Simulation summary

DFT (r2SCAN) run on La4Cd2Zn2SbP3O4 (Fmm2) (remark: doubtful: it includes the strain energy of another functional's geometry) finished: formation enthalpy = -2.00 eV per atom
hybrid DFT (HSE06) run on CdO6SnW (P42nm), (100) surface, 9.7 Å thick finished: surface energy σ = 0.78 J/m2
DFT (r2SCAN) run on BaPdZnAl (R3m), (11-20) surface, 4.4 Å film finished: surface energy σ = 0.87 J/m2
rVV10 run on 4Hb-tantalum disulphide, Te(Ta) center (site 1 of 2), 25% Te doping finished: N(E) within ~0.4 eV of EF = 0.510 states/eV per atom